Calculations on BaCo2As2O8 in R-3 with r²SCAN+rVV10 yield a magnetization M of 0.46 μB/atom.
Calculations on a (11-20) thin film of CrNiTe2 (thickness of about 8 Å, with substitution of the outermost Te by S) with GGA-PBE (remark: doubtful) yield a magnetization M of 0.54 μB/atom.